Within PBEsol, Y3Sc2InN6 (Cm) is found to have a shortest N–neighbor distance in the first coordination shell of 2.256 Å and a distance from N to its farthest first-shell neighbor of 2.431 Å.